DFT results

## Ba2GeBi2 (space group C2/m)
r²SCAN results
mean atomic volume: 38 A^3/atom